Simulation summary

With mBEEF, we obtain for TiNb5Rh4Cu4Al2 (No. 42) (remark: doubtful: it includes the strain energy of another functional's geometry) an energy of mixing from Ti3Rh2Cu2Al and Nb3Rh2Cu2Al in the Pmm2 structure of -3.123 meV/atom.